A complex of a Ti-for-Al substitution and an interstitial H atom in wurtzite AlN (charge +1, spin 1/2, about Cs symmetry, nucleus: Al with 4 N at 1.87 to 1.89 Å, 3.16 Å from the atom with the most spin, mean of 2 alike) was studied in DD-PBE0 on HSE06 geometries (remark: this charge is never the stable one), where its ²⁷Al quadrupolar coupling constant equals -2.25 MHz and its Voronoi spin population of the atom equals 0.004 electrons.